Simulation summary

La₃ThSi₈ (P6/mmm, #191), spin-orbit: if heavy
functional: Eliashberg theory (on r2SCAN's linear response, with PBEsol's spin-orbit correction)
coherence length without defects in r2SCAN, with any correction for spin-orbit coupling: 43 nm
spread of the superconducting gap over the Fermi surface in r2SCAN, with any correction for spin-orbit coupling: 27 %
product of λ and the phonons' mean square energy in r2SCAN, with any correction for spin-orbit coupling: 575 meV²